Computed values

[DFT-r2SCAN] cubic RbMgCl3: mean clamped-ion dielectric constant = 2.708, static refractive index n(0) averaged over directions = 1.646, birefringence n∥ − n⊥ relative to the optic axis = 0.000